| compound | symmetry | functional | result |
|---|---|---|---|
| strontium calcium iodide SrCa2I6 | P312, trigonal | r²SCAN+rVV10 | computed smallest valence-to-conduction band separation at the same k-point 4.14 eV |
| K3OCl | Pm-3m | HSE06 | computed smallest valence-to-conduction band separation at the same k-point 2.22 eV; mass density 2.03 g/cc; decomposition energy (negative if stable) 20 meV/atom |